Crystal & Symmetry & Case & Functional & Outer atoms move out from slab middle (Te) [Å] & Outer atoms move out from slab middle (Cd) [Å] \\
\hline
CdMgTe2(010) surface & Amm2 & outermost layer a half-occupied layer of CdTe, subsurface MgTe & r2SCAN+rVV10 & -0.01 & -0.49 \\